Computed values

crystal  symmetry  system  theory  lowest optical-branch frequency at the BZ center (negative for an imaginary mode) [1/cm]
AcH<sub>2</sub>  Fm-3m, no. 225  -2.25% uniaxial strain along [111], other dimensions held  SevenNet-l3i5 (machine-learned potential)  721.2
WSeTe  P6<sub>3</sub>mc, no. 186  -1% uniaxial strain along [11-20]  PBE+D3(BJ)  27.59